Calculated properties

Formula	Space group	Method	Remark	Result
CsMgF3	Pm-3m	DFT-PBEsol	-	average high-frequency dielectric constant 2.511; directionally averaged long-wavelength refractive index 1.585; signed birefringence (nε − nω) 0.000
Se5S	C2, No. 5	PBE+D3(BJ)	doubtful	average high-frequency dielectric constant 16.91; directionally averaged long-wavelength refractive index 4.112
Sr2H3NO6	P-62m, No. 189	DFT-PBEsol	-	average high-frequency dielectric constant 2.923; directionally averaged long-wavelength refractive index 1.710; signed birefringence (nε − nω) -0.087
Au3NbSe3S	R3m	DFT-PBE	doubtful	average high-frequency dielectric constant 8.211